DFT results

PBEsol gives CaCN2 (#166) a Hill-averaged shear modulus G_H of 19.83 GPa, a polycrystalline Young's modulus (Hill) of 54.65 GPa, an elastic constant C11 of 102.8 GPa, an elastic constant C12 of 38.19 GPa and an elastic constant C13 of 56.49 GPa.